First-principles data

## TaN (tantalum mononitride) (P-6m2), bound B–vacancy pair, with the vacancy on the Ta site,, nearest neighbors of B: 2 N
PBEsol on rescaled r2SCAN geometries results
remark: not checked against measurements
vacancy trapping energy of interstitial boron neglecting zero-point energy (positive when trapping is favorable): 3.72 eV
B–vacancy binding energy (relative to interstitial B, positive for attraction, with r2SCAN ZPE correction): 3.72 eV

## Al3Sc (Pm-3m), B trapped at a vacancy of Sc, B next to 4 Al and 1 Sc
r2SCAN+rVV10 on rescaled r2SCAN geometries results
remark: not checked against measurements; a site further from the vacancy may bind it more
vacancy trapping energy of interstitial boron neglecting zero-point energy (positive when trapping is favorable): 0.03 eV
B–vacancy binding energy (relative to interstitial B, positive for attraction, with r2SCAN ZPE correction): 0.06 eV

## TiC (titanium monocarbide) (Fm-3m), bound B–vacancy pair, with the vacancy on the C site,, nearest neighbors of B: 6 Ti
RPBE on rescaled r2SCAN geometries results
remark: not checked against measurements
vacancy trapping energy of interstitial boron neglecting zero-point energy (positive when trapping is favorable): 1.15 eV
B–vacancy binding energy (relative to interstitial B, positive for attraction, with r2SCAN ZPE correction): 1.16 eV

## TiSi (titanium monosilicide) (Pnma), bound B–vacancy pair, with the vacancy on the Si site,, 2 Si and 7 Ti around the boron atom
DFT-r2SCAN results
remark: not checked against measurements
vacancy trapping energy of interstitial boron neglecting zero-point energy (positive when trapping is favorable): 3.73 eV
vacancy trapping energy of interstitial boron with zero-point correction (positive when trapping is favorable): 3.76 eV